Computed values

## crystalline Ta3MoC4 on amorphous Al2O3
r2SCAN with HSE06 band edges results
remark: a learned potential made the glass; doubtful
Schottky barrier Φ_p: 4.285 eV

## Ni(111) on WO3(010) (monoclinic tungsten trioxide structure)
r2SCAN+rVV10 with HSE06 band edges results
Schottky barrier Φ_n: -0.01 eV

## Pnma Ca2Ge(100) on P212121 Ag2SiO3(010)
r2SCAN+rVV10 results
interfacial work of separation: 2.66 J/m2
shortest interfacial contact distance: 2.16 angstrom
interface dipole potential step ΔV: -2.70 eV

## YNi/α-Ga2O3(11-20) stack
r2SCAN results
γ_int: -4.21 J/m2

## AgInSe2(103)/CuGaTe2(103) interface, fit 2
r2SCAN+rVV10 results
interfacial work of separation: 1.35 J/m2
shortest interfacial contact distance: 2.40 angstrom
interfacial dipole shift: 0.59 eV

## ScF3(110)/ZnF2(100) heterojunction
r2SCAN+rVV10 with HSE06 band edges results
valence band step from ZnF2 to ScF3: -0.85 eV
conduction band step from ZnF2 to ScF3: 1.79 eV

## PtSn/Ge(110) stack
r2SCAN with HSE06 band edges results
remark: this method failed its lab check
Schottky barrier Φ_n: 0.69 eV
Schottky barrier Φ_p: -0.03 eV

## BeSe(110)/AlAs(110) heterojunction
r2SCAN+rVV10 with HSE06 band edges results
valence band step from AlAs to BeSe: -0.60 eV
conduction band step from AlAs to BeSe: 0.75 eV

## ferroelectric orthorhombic HfO2(210)/Al(111) interface
r2SCAN+rVV10 results
remark: an idealized interface; this method failed its lab check
inverse interfacial capacitance density at fixed ionic positions: 1.0 m²/F
frozen-ion interfacial contribution to the equivalent oxide thickness: 0.4 angstrom

## ZrMo2/Si(001) stack
r2SCAN results
γ_int: -0.09 J/m2

## ZrMo2(111)/PbO(100) interface
r2SCAN+rVV10 results
shortest interfacial contact distance: 2.03 angstrom
interface dipole potential step ΔV: 0.39 eV

## a-Al2O3 with a largely disordered LuZn overlayer, with 4.5 interfacial O atoms per nm²
r2SCAN with HSE06 band edges results
remark: a learned potential made the glass; doubtful
Schottky barrier Φ_p: 5.034 eV

## Sm/ZnO(10-10) stack
r2SCAN with HSE06 band edges results
remark: this method failed its lab check; 4f levels left out
Schottky barrier Φ_n: -0.38 eV
Schottky barrier Φ_p: 2.88 eV

## Nb3Se4(10-10) on Sr3SiO(100)
r2SCAN+rVV10 with HSE06 band edges results
remark: this method failed a lab check: a barrier's change between two metals on one substrate
Schottky barrier Φ_n: 0.75 eV
Schottky barrier Φ_p: -0.06 eV

## interfacial Ga on Si lattice sites at the Ag(111)/Si(111) contact, at a coverage of 1.95 × 10¹⁴ atoms cm⁻²
HSE06 results
remark: another sort of site lies lower; an idealized interface; the same calculation in r2SCAN failed its lab check
solute segregation energy ΔE_seg referenced to a bulk-like site in Si: -0.67 eV
ΔSBH for electrons (doped − undoped): -0.04 eV

## In(101) coating on fluorite-structured SrF2(110)
r2SCAN+rVV10 results
separation between the metal and substrate slabs: 2.91 angstrom

## bilayer with GaGeTe on top of SnSe2
HSE06 with r2SCAN's spin-orbit shift results
remark: unreliable, as it has next to no gap
calculated band gap E_g of SnSe2: 1.452 eV
calculated band gap E_g of GaGeTe: 1.585 eV

## CeO2(111)/MoSe2(0001) heterojunction
r2SCAN+rVV10 with HSE06 band edges results
valence band step from MoSe2 to CeO2: -1.83 eV
conduction band step from MoSe2 to CeO2: 0.25 eV

## crystalline Hf3NbN4 on amorphous HfO2 with 7 O/nm² between them
r2SCAN results
remark: a learned potential made the glass; this method failed its lab check
effective workfunction Φ_eff: 4.523 eV

## P-3m1 Sb2Te(0001) on R3m MoS2(0001)
r2SCAN+rVV10 with HSE06 band edges results
remark: this method failed a lab check: a barrier's change between two metals on one substrate
Schottky barrier Φ_n: 0.30 eV
Schottky barrier Φ_p: 1.11 eV

## monolayer MoS2 on TaC(100)
r2SCAN+rVV10 results
work of separation without relaxation: 0.825 J/m2
sheet-to-surface distance: 2.917 angstrom
contact work function: 3.657 eV
vacuum level shift on adding the 2D layer: 0.774 eV

## largely disordered Ca3Mo on amorphous Al2O3
r2SCAN with HSE06 band edges results
remark: a learned potential made the glass; doubtful
Schottky barrier Φ_p: 5.364 eV

## Ta2Se3(10-1)/Cd2GeAs4(001) interface
r2SCAN+rVV10 results
remark: this method failed a lab check: work of separation
interfacial work of separation: 0.34 J/m2

## P-4m2 InGaAs2(100) [zincblende (110)] on F-43m CdS(110)
HSE06 results
remark: not checked against measurements
valence band step from CdS to InGaAs2: 1.44 eV
conduction band step from CdS to InGaAs2: -0.08 eV

## La/β-Ga2O3(100) stack
r2SCAN with HSE06 band edges results
remark: this method failed its lab check
Schottky barrier Φ_n: 0.30 eV
Schottky barrier Φ_p: 3.89 eV

## Pnma LaGaO3(110) on R-3c Cr2O3(01-12)
r2SCAN+rVV10 results
interfacial work of separation: 1.92 J/m2
shortest interfacial contact distance: 1.95 angstrom
interface dipole potential step ΔV: -1.31 eV

## MoSi2(001)/BaTe(100) interface
r2SCAN+rVV10 results
shortest interfacial contact distance: 2.68 angstrom
interface dipole potential step ΔV: 1.28 eV

## Ni2Si/Si(001) stack, with Pt segregation
r2SCAN with HSE06 band edges results
remark: this method failed its lab check
Schottky barrier Φ_n: 0.70 eV
Schottky barrier Φ_p: 0.42 eV

## Sn(100) coating on orthorhombic perovskite-structured CaTiO3(001)
r2SCAN+rVV10 with HSE06 band edges results
Schottky barrier Φ_n: 0.33 eV

## Pnnm CuSe2(010) on F-43m InP(110)
r2SCAN+rVV10 results
shortest interfacial contact distance: 2.25 angstrom
interface dipole potential step ΔV: 0.35 eV

## a-ZrO2 with a FeSi3 overlayer
r2SCAN results
remark: a learned potential made the glass; this method failed a lab check: effective work function on HfO₂
effective workfunction Φ_eff: 3.944 eV

## Cu/In2AsP(001) stack
r2SCAN results
γ_int: 0.95 J/m2